DFT results

At the HSE06 level, Al$_2$As$_3$In$_2$P (11$\bar{2}$0) in P3m1 (thickness t = 10.3 Å) shows an electron affinity χ of 3.61 eV.